Computed values

Compound & System & Functional & Remark & Defect level (+3/+2) above E$_V$ of 4H-SiC [eV] & Defect level (+2/+1) above E$_V$ of 4H-SiC [eV] \\
\hline
C vacancy with added H near the interface of SiO$_2$ on the polar faces of 4H-SiC & 4H-SiC(0001) Si-face/SiO$_2$, interface no. 1, 3.8 Å on the semiconductor side & HISS & one site in one model; a metastable level in HSE06; the same calculation in HSE06 missed its lab check & 0.96 & 0.92 \\